Computed values

HgLiNaTe2 [C2/m]; r2SCAN+rVV10; mean Bader charge on sodium atoms 0.86 e; mean Bader charge on lithium atoms 0.88 e; mean Bader charge on mercury atoms 0.08 e; mean Bader charge on tellurium atoms -0.91 e
TlBF4 [Pnma]; r2SCAN meta-GGA; mean Bader charge on thallium atoms 0.94 e; mean Bader charge on boron atoms 2.52 e; mean Bader charge on fluorine atoms -0.86 e
V3Mo4 [R-3]; r2SCAN meta-GGA; mean Bader charge on vanadium atoms 0.66 e; mean Bader charge on molybdenum atoms -0.50 e
IrGd6I10 [P-1]; r2SCAN+rVV10; mean Bader charge on gadolinium atoms 1.63 e; mean Bader charge on iridium atoms -2.90 e; mean Bader charge on iodine atoms -0.69 e